DFT results

At the DFT (r2SCAN) level, Pd₇InBi₂Te₂ (#139) shows a partial DOS of Pd 4d states at EF per eV and Pd atom of 0.20, a partial DOS of In 5s states at EF per eV and In atom of 0.081, a partial DOS of In 5p states at EF per eV and In atom of 0.17, a partial DOS of Bi 6s states at EF per eV and Bi atom of 0.027, a partial DOS of Bi 6p states at EF per eV and Bi atom of 0.47 and a partial DOS of Te 5s states at EF per eV and Te atom of 0.030.
At the r2SCAN shifted to the HSE06 gap level, KPd(SO₄)₂ (#12) shows a RI (long-wavelength limit) of 1.87, an optical permittivity ε_opt of 3.50, a refractive index at 589 nm of 2.00, an optical birefringence (λ → ∞) of 0.175, a refractive-index anisotropy at 589 nm of 0.233 and an energy at which direct absorption first reaches 1 per micrometre of 2.64 eV.